DFT results

r²SCAN gives Hf$_6$C in No. 162 a DOS near E$_F$ (about ±0.4 eV) of 0.705 states/eV per atom.

r2SCAN+D4 gives In$_3$N$_2$As in No. 8 a DOS near E$_F$ (about ±0.4 eV) of 0.068 states/eV per atom.